Task: estimate the DFT (PBEsol) result for Zn3HgS4 [P63mc].
Answer: electron band mass 0.13 m_0

Q: What does DFT (PBEsol) give for trigonal Ag3AlGa2S6 [P31m, trigonal]?
A: The electron band mass is 0.32 m_0.

Task: estimate the TASK result for LiBa3SrBi3O12 [R-3m].
Answer: electron band mass 0.41 m_0

Task: estimate the DFT (PBEsol) result for monoclinic MgCu2SiSSe3 [Cm, monoclinic].
Answer: electron band mass 0.14 m_0

Q: What does r2SCAN+rVV10 give for a sheet of LiSnBr3 [Cmc21] (1 layer)?
A: The electron band mass is 0.54 m_0.

Task: estimate the r2SCAN meta-GGA result for Cd6S2Se3Te [P31m].
Answer: electron band mass 0.11 m_0

Q: What does rVV10 give for a 2D sheet of rhombohedral HfZr2S3Se3 [R3, rhombohedral] (1L)?
A: The electron band mass is 0.44 m_0.

Task: estimate the r2SCAN+D3(BJ) result for MgBeSn2As4 [I-4] (remark: doubtful).
Answer: electron band mass 0.10 m_0

Task: estimate the r2SCAN+D4 result for CdAl4P4S [Cm] (remark: doubtful).
Answer: electron band mass 0.35 m_0

Q: What does DFT (PBEsol) give for orthorhombic In4GaP4As [Imm2, orthorhombic]?
A: The electron band mass is 0.04 m_0.

Q: What does rVV10 give for a 2D sheet of rhombohedral nickel(IV) oxide (NiO2) [R-3m, rhombohedral] (3-layer)?
A: The electron band mass is 0.90 m_0.

Task: estimate the DFT (PBEsol) result for monoclinic HfMoO5 [Pm, monoclinic].
Answer: electron band mass 0.93 m_0

Task: estimate the r2SCAN meta-GGA result for a 2D sheet of rhombohedral ScSiSe3 [R-3, rhombohedral] (2-layer).
Answer: electron band mass 0.61 m_0

Q: What does DFT (PBEsol) give for Rb2LiAs [Cmcm]?
A: The electron band mass is 0.15 m_0.

Q: What does DFT (PBEsol) give for monoclinic FrK2AgAu2Bi2 [C2/m, monoclinic]?
A: The electron band mass is 0.16 m_0.

Task: estimate the HSE06 hybrid DFT result for MgZnGeSiAs4 [I-4].
Answer: electron band mass 0.10 m_0